Simulation summary

[HSE06] (110)-oriented ordered In0.25Al0.75P surface (P-43m), terminated by InAlP2 over P, from the bulk band edges: E_vac − E_CBM = 3.6 eV
[r2SCAN] (102)-oriented Ba2SrO3 surface (Fddd), terminated by BaSrO2 over Ba2O2: perpendicular relaxation of the outermost oxygen atoms away from the slab's central plane = -0.13 Å, perpendicular relaxation of the outermost barium atoms away from the slab's central plane = 0.03 Å, perpendicular relaxation of the outermost strontium atoms away from the slab's central plane = -0.13 Å